the study of a defect (r2SCAN, against HSE06's band edges) gives a potassium atom occupying an aluminum lattice site (K(Al)) in CuCdAlS3 (Cm, #8) a defect formation enthalpy at mid-gap EF under the growth conditions most favourable to the defect of 2.11 eV.